Calculated properties

1. CaNaAs (space group No. 216): r2SCAN (remark: doubtful) m$_h$* (harmonic average over directions) 2.755 m_e
2. C$_8$H$_{10}$Se$_4$ (space group No. 4): r2SCAN+D3(BJ) m$_h$* (harmonic average over directions) 1.712 m_e
3. GeSe2 (space group Fdd2), +1.8% shear strain between [100] and [010]: r2SCAN m$_h$* (harmonic average over directions) 3.409 m_e, energy relative to the unstrained structure 0.436 meV/atom, shearing stress (τ) 0.246 GPa
4. ordered Hf$_{0.75}$Ti$_{0.25}$O$_2$ (space group No. 166), external pressure of 15 GPa: r2SCAN m$_h$* (harmonic average over directions) 0.737 m_e